Computed values

ZrO2 in the antipolar Pbca structure, dual-substituted on the cation sublattice with 3.12% Gd and 3.12% Ta (fully relaxed, single Zr30GdTaO64 SQS) was studied in HSE06 on r2SCAN+rVV10 geometries (remark: not checked against measurements; 4f levels left out), where its calculated Eg (counting any defect levels) equals 5.3 eV.
Within HSE, interstitial oxygen in amorphous InGaZnO4 quenched at 3 K/ps (at a site where it rests at charge 0 as a peroxide ion, with O bonded to Ga at 2.04 Å, Zn at 2.13 Å, In at 2.27 Å, and O bonded to In at 2.16 Å, In at 2.20 Å) (remark: a learned potential made the glass; not checked against measurements, and a related check on crystals missed; a single hole may be bound too weakly; one site in one model; includes a lasting rearrangement of the glass) is found to have an effective correlation energy U of -1.17 eV.